compound & space group & method & remark & alloy formation enthalpy from the Cmmm parent compounds Mg$_{3}$CdO$_{4}$ and Ca$_{3}$CdO$_{4}$ [meV/atom] \\
\hline
Ca2 Cd1 Mg1 O4 & Cmmm & PBEsol+D3 & doubtful: it includes the strain energy of another functional's geometry & 38.24 \\